Calculated properties

RPBE gives Nb diffusion in bulk hcp Ru (remark: the same calculation in r2SCAN missed its lab check) a migration barrier of the Nb_Ru–V_Ru complex of 2.18 eV.

HSE06 ΔSCF on r2SCAN+rVV10 geometries predicts that a Cl atom (bonded to Si, and to Si of the surface; Cl-Si 2.18 Å, Cl-surface Si 2.19 Å; one of 2 alike) of intact adsorbed Si2Cl6 on pristine (0001) facet of β-phase Si3N4 (coverage = 0.67/nm2) (remark: its lab check passed, but had no case like this; the surface is metastable, as it has a lower form; partly dissociated, with a bond stretched by over 18%; at best metastable, as a reacted form is lower) has a Cl 2p3/2 BE (vs. E_vac of the adsorbate-free surface, one-point calibration to experiment) of 205.96 eV.

HSE06 gives Si-site Fe in 3C-silicon carbide (space group F-43m, #216) (3C polytype, charge +1, spin 1/2, about D2d symmetry, nucleus: Si with 4 C at 1.88 to 1.91 Å, 3.1 Å from the atom with the most spin, mean of 8 alike) (remark: the ground state is unsure; may be spin-contaminated; the isotropic part lacks core polarization) a ²⁹Si isotropic hf coupling (A_xx + A_yy + A_zz)/3 of -11.5 MHz and an anisotropic part b of the silicon-29 hyperfine interaction (where A∥ = a + 2b) of -0.79 MHz.

r2SCAN on HSE06 geometries predicts that the Zr–Ta complex (Zr_Hf–Ta_Hf) in hafnium oxide (HfO2) (space group Pca21, #29) (charge 0, spin 1/2, about C1 symmetry, nucleus: Ta with 7 O at 2.02 to 2.26 Å, part of the defect and with the most spin) (remark: the electron may be partly the host's own) has a ∫(ρ↑ − ρ↓) dV over the atom's Voronoi cell of 0.664 electrons.

HSE06 on r2SCAN geometries predicts that a Zn atom (bonded to 5 O at 1.94 to 2.23 Å) in amorphous Ga-Zn mixed oxide with a molar Ga-to-Zn ratio of 1:2 (defect-free, melt-quenched sample 4) (remark: such values missed their lab check; a learned potential made the glass) has a ⁶⁷Zn quadrupolar coupling constant C_Q of 28.3 MHz.

DD-PBE0 on HSE06 geometries predicts that La on Zr's site next to W on Hf's site in HfZrO4 (space group Pc) (polar orthorhombic phase, Hf and Zr in alternate (001) planes, charge 0, spin 1/2, about C1 symmetry) has a summed spin population Σρ(Hf) of 0.01 electrons, a summed spin population Σρ(La) of 0.00 electrons, a summed spin population Σρ(O) of 0.21 electrons, a summed spin population Σρ(W) of 0.75 electrons and a summed spin population Σρ(Zr) of 0.03 electrons.

RPBE//r2SCAN+rVV10 predicts that the reaction WF6 → WF5* + F* (dissociative adsorption) on bare GaAs(110) surface (1.35 nm² supercell) (remark: r2SCAN+rVV10 missed its lab check on barriers) has a ΔE‡ (from the adsorbed state) of 0.56 eV, a TS energy vs. separated reactants of 1.16 eV, an energy barrier of the reverse step of 0.55 eV and an overall energy barrier (largest rise from any state to a later one) of 1.16 eV.

HSE06 gives interstitial H near the interface of SiO2 on the polar faces of Al0.25Ga0.75N (2.4 Å into the amorphous SiO2 from interface 1, the metal face, (0001), of Al0.25Ga0.75N against SiO2, bonded to 1 O at charge +1, bonded to 1 Al + 1 Si at charge -1) (remark: one site in one model; shallow levels aren't counted; its depth differs with its charge) a preferred charge state in the p-type limit (Fermi level at the Al0.25Ga0.75N VBM) of 1 e and a stable defect charge state at E_F = E_C of Al0.25Ga0.75N of -1 e.

r²SCAN gives wurtzite ZnO with Na on 25% of the cation sites and Al on 25% of the cation sites (stress-free, one quasi-random Zn24Na12Al12O48 cell, single domain) (remark: not checked against measurements) a piezoelectric coefficient e33 of 1.26 C/m², a piezoelectric coefficient e31 of -0.43 C/m², a piezoelectric coefficient e15 of -0.37 C/m² and a piezoelectric stress constant e31,f of a clamped thin film of -1.08 C/m².

HSE06 gives O-site P in wurtzite zinc oxide (net spin moment: 0 μB for charge +7, 1 μB for charge +6) (remark: it has rearranged away from the named sites; the same atoms are lower as another defect; an unsure charge correction; one vibration describes it poorly; such values missed their lab check) a Huang–Rhys S of the final charge state +7 after a vertical transition at the geometry of charge state +6 of 71, an accepting-mode phonon energy ħΩ for charge state +7, along the +7/+6 configuration coordinate of 16 meV and an accepting-mode phonon energy ħΩ for charge state +6, along the +7/+6 configuration coordinate of 22 meV.

PBEsol gives the amorphous phase of Ni45Al30C25 (from a melt-quench simulation) (remark: some light atoms bonded to each other; not fully relaxed; a learned potential made the glass) an electronic DOS N(ε_F) per atom of 0.35 states/(eV atom).

PBEsol predicts that perovskite CaTiO3 with 2 K for Ca and 2 Nb for Ti in 8 formula units (one quasi-random cell, stress-free, space group Cc) (remark: not checked against measurements) has a maximum optical phonon frequency at Γ (40-atom cell, LO–TO splitting neglected) of 849 cm^-1.

one-shot HSE06 on r2SCAN+rVV10 orbitals and geometries predicts that an m-HfO2 (-111) slab in vacuum (P21/c, 6 cation layers) (with 2 H2O taken up on each face, doped with 1 La for Hf and 1 interstitial H per 44 Å² cell, dopants in the middle layers) (remark: not checked against measurements; sensitive to the arrangement of H; the k-mesh can miss a band edge) has an IP (surface with the higher vacuum level) of 7.33 eV, an IE (lower-E_vac face) of 6.67 eV, a χ (face with higher E_vac) of 1.96 eV, an electron affinity χ at the face with the lower vacuum level of 1.30 eV and a calculated band-gap energy (counting any surface states) of 5.4 eV.

r²SCAN gives an O atom (bonded to 1 In and 2 Ga; 3.44 Å from the defect) at an O vacancy holding one H (charge -1; as H on metal; the missing O was bonded to 3 Ga; nearest metals Ga at 1.7 Å, Ga at 1.7 Å, Ga at 1.7 Å, Ga at 3.5 Å and Ga at 3.7 Å) in a-InGaZnO (In:Ga:Zn = 1:4:1) (remark: not checked against measurements; a learned potential made the glass; metals trap two of the electrons, and in HSE06 such forms are almost never as stable as charge +1; without the cell's charged background, about 0.2 eV higher per unit of positive charge; with the core hole its sign may differ) a ΔE_B(O 1s, initial state) with respect to the pristine-film O average of -0.34 eV and an O 1s binding energy shift without final-state effects, relative to the same atom in the absence of the defect of 0.15 eV.

r²SCAN gives an O atom (bonded to 1 In and 2 Zn; 2.63 Å from the defect) at an O vacancy (charge +2; the missing O was bonded to 1 In and 2 Ga; nearest metals Ga at 2.4 Å, In at 2.5 Å, Ga at 2.5 Å, Zn at 2.9 Å and Zn at 3.3 Å) in a-InGaZnO (In:Ga:Zn = 1:3:2) (remark: not checked against measurements; a learned potential made the glass; without the cell's charged background, about 0.2 eV higher per unit of positive charge; with the core hole its sign may differ) a ΔE_B(O 1s, initial state) with respect to the pristine-film O average of -0.59 eV and an O 1s binding energy shift without final-state effects, relative to the same atom in the absence of the defect of 0.06 eV.

r²SCAN gives beryllium telluride (BeTe) (space group F-43m, #216) (under [100] uniaxial tensile stress) (remark: past the first instability in r2SCAN) a strain energy at 45% tensile strain of 951.9 meV/atom, a strain energy at 47.5% tensile strain of 1036.5 meV/atom, a strain energy at 50% tensile strain of 1120.8 meV/atom and a strain energy at 52.5% tensile strain of 1203.4 meV/atom.

RPBE gives Th diffusion along the Σ11 [1-10] symmetric tilt boundary with a (113) boundary plane in fcc Ir (remark: the same calculation in r2SCAN missed its lab check) a vacancy-mediated migration barrier of substitutional Th on Ir sites along [1-10], as an Th–vacancy pair of 4.02 eV and a vacancy-mediated migration barrier of substitutional Th on Ir sites along [33-2], as an Th–vacancy pair of 4.43 eV.

B3LYP-D4/C-PCM predicts that the second transition state for Mo–O bond cleavage in MoO2(OH)-OMoO2OH (MoO3 cluster model) by HF in aqueous solution (3 further explicit waters, etchant at 1 mol/L, a path on which the metal first binds the new group; at this point: Mo-O breaks and H transfer) has a Mo(central)–O(leaving) bond length of 2.593 Å and an imag. freq. (abs. value) of 641 cm^-1.

r2SCAN+rVV10 gives polar orthorhombic (Pca21) Hf0.5Zr0.5O2 with N on 3.12% of the anion sites and compensating vacancies on 1.56% of the O sites ((111) layer, +2% biaxial strain, one quasi-random Hf16Zr16O61N2 structure, lowest polarization-inversion path found with no constraint on the path, 32 formula units) a transition-state volume per cation of 34.21 Å3 and a calculated band-gap energy (at the transition state) of 3.9 eV.

r2SCAN+rVV10 predicts that a free-standing (101) film of 6 cation layers cut from tetragonal (P42/nmc) ZrO2 (indexed on a 3.6 × 3.6 × 5.2 Å cell, bare, doped with 1 Mg for Zr and 1 O vacancy per 45 Å² cell, dopants in the outermost cation layer) (remark: not checked against measurements) has an average bond-vector distortion on doping, cation layer 1 counted from the dopant side of 0.54 Å, an average bond-vector distortion on doping, cation layer 2 counted from the dopant side of 0.23 Å, an average bond-vector distortion on doping, cation layer 3 counted from the dopant side of 0.06 Å, an average bond-vector distortion on doping, cation layer 4 counted from the dopant side of 0.01 Å, an average bond-vector distortion on doping, cation layer 5 counted from the dopant side of 0.01 Å and an average bond-vector distortion on doping, cation layer 6 counted from the dopant side of 0.01 Å.

r2SCAN+rVV10//rev-vdW-DF2 predicts that the cyclo[CCCCHCH](a) → CCHCHCC(a) step on a Ti5Si3(0001) slab with mixed Si–Ti termination (remark: the same calculation in rev-vdW-DF2 missed its lab check; run without spin, with rev-vdW-DF2's change with spin added; the program warned about an electronic state) has an activation energy (E_a) relative to the adsorbed reactant state of 1.45 eV.

r2SCAN+rVV10 gives the band of the antisymmetric C-H stretch of CH3 bonded to C (4 modes per cell) at the reacting site after the step O-H* + SiMe3(NEt2) → O-SiMe2(NEt2)* + CH4 on amorphous SiO2 with 4.1 OH/nm² (1.5 nm² surface cell) (remark: not checked against measurements; one small patch, and a learned potential made the glass; the product may have lower forms) an absolute IR intensity A per cell (E-field perpendicular to the surface) of 15 km/mol.

r2SCAN+rVV10 gives one H2 molecule on free-standing graphene with a divacancy rebuilt as three pentagons and three heptagons (at the physisorption minimum) (remark: the molecule can also react with the sheet) a centre-of-mass distance to the sheet's mid-plane of 2.97 Å, a lateral COM distance from the defect centre of 1.90 Å, an acute angle between the molecule's axis and the sheet's normal of 69 deg, a charge carried by the molecule according to Bader partitioning of 0.00 e, a shortest contact distance d_min from H in the molecule to C in the sheet of 3.14 Å and a H-H internuclear distance in the molecule of 0.744 Å.

CCSD(T)//PBE0-D3(BJ) gives the gas-phase reaction CH3CH2NH2 → C2H4 + NH3 a reaction enthalpy at 298 K of 56.4 kJ/mol.